Task: estimate the DD-PBE0 on HSE06 geometries result for Fe on Mg's site in MgO [Fm-3m] (charge -1, spin 3/2, about D2h symmetry, nucleus: Mg with 6 O at 2.01 to 2.11 Å, 4.23 Å from the atom with the most spin, mean of 2 alike).
Answer: quadrupole coupling eQVzz/h of ²⁵Mg -4.80 MHz and net spin on the atom (in its Voronoi cell) 0.002 electrons